Simulation summary

When Ba7SrIr2S12 [R32] is calculated with PBEsol, the energy of mixing from Ba4IrS6 and Sr4IrS6 in the R-3c structure is -11.69 meV/atom.